First-principles data

Crystal	System	Theory	Remark	Result
surface reaction CH3CCH_ads → CH3CC_ads + H_ads on single-crystal W(110)	-	RPBE//rev-vdW-DF2	-	reaction barrier measured from the adsorbed reactant 1.15 eV; transition-state level on the energy profile, with the gas-phase reactant as zero -2.37 eV
reaction AlH3(N(CH3)3)* → AlH2(N(CH3)3)* + H* on Al/Co-terminated CoAl(110) precovered with 6.6 CO per nm²	supercell area of 0.91 nm²	RPBE//rev-vdW-DF2	the saddle has no imaginary mode on a rigid slab	reaction barrier measured from the adsorbed reactant 0.99 eV; transition-state level on the energy profile, with the gas-phase reactant as zero -0.43 eV; transition-state energy relative to that on the clean surface, both referenced to the gas phase 2.01 eV
decomposition of MoOCl* into MoCl* and O* over the Mo/Si-terminated (110) facet of MoSi2 in its tetragonal phase	-	optB88-vdW//rev-vdW-DF2	the same calculation in rev-vdW-DF2 missed its lab check; the saddle has no imaginary mode on a rigid slab	reaction barrier measured from the adsorbed reactant 1.26 eV
Cl transfer to the surface (TiCl4* → TiCl3* + Cl*) on the Al-terminated Al3Ti(110) slab with a preadsorbed H layer of 17.1 atoms nm⁻²	supercell area of 1.4 nm²	RPBE//rev-vdW-DF2	an adsorbed state may be short-lived; the search may have missed a lower arrangement of the layer	reaction barrier measured from the adsorbed reactant 0.22 eV
*SiHBr2 → *SiHBr + *Br on Mo5Si3(110) (Si-terminated)	-	r2SCAN+rVV10//rev-vdW-DF2	the same calculation in rev-vdW-DF2 missed its lab check	reaction barrier measured from the adsorbed reactant 0.86 eV
reaction Al(CH3CH(CH2)CH3)Cl* → AlCl* + CH3CH(CH2)CH3* on Al/Cu-terminated θ-CuAl2(101)	-	optB88-vdW//rev-vdW-DF2	the same calculation in rev-vdW-DF2 missed its lab check	reaction barrier measured from the adsorbed reactant 0.73 eV
reaction Co(EtCp)2* → Co(cyclo[C(CHCH3)CHCHCHCH])(EtCp)* + H* on Si-terminated CoSi2(111) precovered with 16.1 Si per nm²	supercell area of 1.49 nm²	RPBE//rev-vdW-DF2	-	reaction barrier measured from the adsorbed reactant 1.31 eV; transition-state level on the energy profile, with the gas-phase reactant as zero 0.91 eV
formation of 2 N* from surface-bound N2 on the (321) facet of Mo with NH already adsorbed at an areal density of 12.6 nm⁻²	supercell area of 1.11 nm²	r2SCAN+rVV10//rev-vdW-DF2	the same calculation in rev-vdW-DF2 missed its lab check on clean surfaces' barriers; the barrier may be too high, as the path starts above the reactants' lowest state; the layer rearranges into a higher form than its reference, and a lower one may exist	reaction barrier measured from the adsorbed reactant 0.92 eV; activation energy of the reverse reaction from the separately adsorbed products 3.03 eV; transition-state energy relative to that on the clean surface, both referenced to the gas phase 1.96 eV
the reaction Co(CH2CHCH2)(CO)3* → Co(CH2CHCH)(CO)3* + H* on Co/Si-terminated CoSi(100) precovered with 15.4 H per nm²	1.56 nm² cell	optB88-vdW//rev-vdW-DF2	the same calculation in rev-vdW-DF2 missed its lab check on clean surfaces' barriers; an adsorbed state may be short-lived	reaction barrier measured from the adsorbed reactant 0.81 eV
reaction SiH3Cl* → SiH2Cl* + H* on Si-terminated PtSi(011) (axes b < a < c) precovered with 3.8 CH3 per nm²	supercell area of 1.58 nm²	optB88-vdW//rev-vdW-DF2	the same calculation in rev-vdW-DF2 missed its lab check on clean surfaces' barriers	reaction barrier measured from the adsorbed reactant 0.31 eV; activation energy of the reverse reaction from the separately adsorbed products 1.53 eV
surface reaction CCCHCHCO_ads → CCHCHCC_ads + O_ads on single-crystal Ir(100)	-	r2SCAN+rVV10//rev-vdW-DF2	the same calculation in rev-vdW-DF2 missed its lab check	reaction barrier measured from the adsorbed reactant 0.77 eV
dissociation of adsorbed HCl into adsorbed Cl and H on Si-terminated TaSi2(10-12) precovered with 9.2 Cl per nm²	supercell area of 1.53 nm²	r2SCAN+rVV10//rev-vdW-DF2	the same calculation in rev-vdW-DF2 missed its lab check on clean surfaces' barriers; the surface itself rearranges; the layer has a lower arrangement that the search missed; the layer rearranges into a higher form than its reference, and a lower one may exist; may include a further rebuilding of the surface; the layer is metastable	reaction barrier measured from the adsorbed reactant 1.24 eV